r2SCAN+rVV10 predicts that the etch step (*O)SiF3 + HCl(g) → *OH + SiClF3(g) (HCl breaking the last Si-O back bond; once the site has reacted with 2 HF; the site also has a dative bond to *NH2) on amorphous Si₂N₂O with 1.7 × 10¹⁴ NH₂/cm², 3.4 × 10¹⁴ OH/cm² and 3.4 × 10¹⁴ NH/cm² (reacting Si with initial Si–F 1.64, 1.64, 1.67 Å, Si–N 1.75 Å and Si–O 1.77 Å, 1.77 Å bond cleaved, 1.18 nm² supercell) (remark: its edge-sharing tetrahedra may be unusually reactive; one patch of a glass that a learned potential made; one site of one small amorphous model; the reference surface relaxed to a lower form; the surface is metastable, as it has a lower form) has an O–H distance of the newly created bond at the product geometry of 0.99 Å. r2SCAN+rVV10 predicts that the etch step (*O)Si(OH)3 + H2O(g) → *OH + Si(OH)4(g) (H2O breaking the last Si-O back bond; once the site has reacted with 2 H2O) on α-cristobalite SiO2(101) with 4.9 NH2 per nm² (1.63 nm² cell) (remark: the surface is metastable, as it has a lower form) has an O–H distance of the newly created bond at the product geometry of 0.98 Å.